Relaxed structures from a DFT study of Li on Ga's site next to Si on Ga's site in Ga2O3 (C2/m); on the Ga site with 4 O at a mean 1.84 Å and the Ga site with 4 O at a mean 1.84 Å

They can include metastable forms, forms that only their symmetry keeps from distorting, and reference structures, such as a clean host or a free molecule. Many lattices were held, and may come from another functional. Learned potentials proposed many of the starting structures, and made any amorphous part.

A supercell with the defect (66 Ga, 1 Li, 102 O and 1 Si atoms, net moment 1 μB), relaxed in HSE06:
170
Lattice="-3.3507 -4.5598 -11.2842 -1.3888 -12.1593 5.641 -10.8679 6.0797 -5.6454" pbc="T T T"
Ga -13.546 1.517 -15.271
O -13.064 -4.556 -13.505
O -13.059 -1.523 -13.497
O -13.094 1.503 -13.501
Ga -10.199 0.034 -12.957
Ga -10.184 -3.021 -12.941
O -9.207 -1.482 -12.655
O -9.193 -4.543 -12.647
Ga -13.387 -6.079 -12.341
Ga -13.401 -3.046 -12.332
Ga -13.41 -0.011 -12.337
O -11.522 -6.081 -11.693
O -11.514 0.004 -11.65
O -5.404 -4.556 -11.633
O -11.518 -3.032 -11.641
O -13.562 -7.631 -10.91
O -7.458 -6.08 -10.915
O -13.583 -4.548 -10.944
O -7.448 -3.027 -10.917
O -13.564 -1.515 -10.92
Ga -11.681 -10.634 -10.23
Ga -11.688 -7.549 -10.161
Ga -5.571 -6.082 -10.239
Ga -11.706 -4.613 -10.195
Ga -5.567 -3.037 -10.231
Ga -11.674 -1.541 -10.243
Ga -11.662 1.495 -10.247
O -9.764 -7.623 -9.922
O -3.656 -6.084 -9.918
O -9.777 -4.556 -9.876
O -9.764 -1.525 -9.908
O -9.759 1.511 -9.946
Ga -8.767 -9.126 -9.622
Ga -8.814 -6.089 -9.615
Ga -8.782 -3.046 -9.619
Ga -8.778 -0.007 -9.622
O -12.027 -12.149 -9.086
O -5.899 -7.605 -9.087
O -12.017 -6.075 -9.101
O -5.909 -4.563 -9.071
O -12.017 -3.052 -9.072
O -5.899 -1.512 -9.078
O -12.012 -0.012 -9.083
O -11.958 3.052 -9.147
O -11.975 -9.133 -8.902
O -8.281 -9.136 -7.855
O -8.377 -12.135 -7.845
O -8.382 -6.097 -7.832
O -8.349 -3.067 -7.836
O -8.334 -0.01 -7.849
Ga -5.419 -10.644 -7.306
Si -11.523 -9.109 -7.306
Ga -5.456 -7.609 -7.305
Li -11.657 -6.219 -7.286
Ga -5.42 -4.565 -7.307
Ga -11.623 -3.044 -7.302
Ga -5.416 -1.514 -7.303
Ga -11.559 -0.011 -7.306
Ga -11.567 3.042 -7.341
O -10.663 -10.519 -7.063
O -4.436 -12.168 -7.017
O -4.447 -9.116 -7.024
O -10.609 -7.825 -7.017
O -4.453 -6.094 -7.012
O -4.447 -3.046 -7.02
O -10.587 -1.544 -7.014
O -10.581 1.52 -7.038
O -10.579 4.557 -7.006
O -10.596 -4.584 -6.906
Ga -8.68 -13.668 -6.689
Ga -8.646 -10.62 -6.685
Ga -8.728 -7.628 -6.694
Ga -8.604 -4.582 -6.66
Ga -2.523 -3.041 -6.716
Ga -8.667 -1.531 -6.687
Ga -8.666 1.516 -6.695
O -12.782 -9.156 -6.209
O -6.786 -13.669 -6.016
O -6.763 -10.648 -6.009
O -6.791 -7.605 -6.006
O -6.755 -4.573 -5.997
O -6.771 -1.524 -6.016
O -6.775 1.514 -6.013
O -12.975 -6.077 -5.916
O -8.843 -12.137 -5.295
O -8.822 -9.145 -5.274
O -8.825 -6.095 -5.283
O -2.665 -4.544 -5.287
O -8.808 -3.046 -5.273
O -2.683 -1.604 -5.281
O -8.831 -0.002 -5.288
O -8.832 3.04 -5.282
Ga -6.934 -12.155 -4.602
Ga -6.933 -9.12 -4.595
Ga -13.06 -7.518 -4.609
Ga -6.931 -6.092 -4.589
Ga -6.927 -3.041 -4.579
Ga -6.934 -0.002 -4.605
Ga -6.951 3.038 -4.6
O -11.118 -4.547 -4.432
O -5.046 -15.199 -4.281
O -5.027 -12.156 -4.281
O -5.026 -9.117 -4.275
O -11.152 -7.59 -4.265
O -5.016 -6.076 -4.273
O -5.024 -3.048 -4.272
O -11.151 -1.52 -4.279
O -5.022 -0.012 -4.27
O -11.158 1.522 -4.288
Ga -4.05 -13.678 -3.989
Ga -4.034 -10.64 -3.983
Ga -10.181 -9.118 -3.991
Ga -4.038 -7.601 -3.978
Ga -10.168 -6.073 -3.996
Ga -4.022 -4.558 -3.99
Ga -10.159 -3.032 -3.986
Ga -4.025 -1.531 -3.993
Ga -10.17 0.004 -3.99
Ga -10.178 3.042 -3.985
O -7.273 -10.644 -3.435
O -7.285 -7.6 -3.437
O -7.283 -4.567 -3.423
O -7.276 -1.517 -3.445
O -7.274 1.519 -3.438
O -3.609 -13.688 -2.22
O -3.603 -10.617 -2.208
O -9.722 -9.123 -2.215
O -3.593 -7.597 -2.201
O -9.732 -6.062 -2.21
O -3.572 -4.557 -2.214
O -9.72 -3.057 -2.212
O -3.589 -1.517 -2.21
O -3.611 1.534 -2.2
Ga -6.807 -10.651 -1.661
Ga -6.835 -7.592 -1.662
Ga -6.822 -1.508 -1.67
Ga -6.841 -4.552 -1.636
O -5.808 -12.162 -1.363
O -5.856 -9.11 -1.37
O -5.846 -6.073 -1.365
O -11.96 -4.558 -1.375
O -5.84 -3.036 -1.381
Ga -3.859 -12.157 -1.069
Ga -10.057 -7.6 -1.06
Ga -3.927 -6.076 -1.052
Ga -3.93 -3.037 -1.053
Ga -3.935 0.003 -1.051
Ga -3.955 -9.118 -1.036
Ga -10.054 -4.553 -1.021
O -2.06 -9.107 -0.361
O -8.18 -7.592 -0.37
O -2.035 -6.083 -0.367
O -2.038 -3.036 -0.387
O -8.166 -4.562 -0.3
O -4.13 -10.594 0.369
O -4.099 -7.587 0.371
O -10.215 -6.064 0.387
O -4.086 -4.564 0.355
Ga -2.233 -10.671 1.015
Ga -2.202 -7.608 1.048
Ga -2.199 -4.565 1.038
O -6.438 -9.111 1.375
O -6.43 -6.073 1.381
Ga -5.45 -10.635 1.664
Ga -5.445 -7.597 1.654
O -2.515 -9.136 2.197
O -2.533 -6.087 2.204
O -2.56 -12.139 2.261
Ga -2.087 -12.156 4.015
Ga -2.084 -9.122 3.976
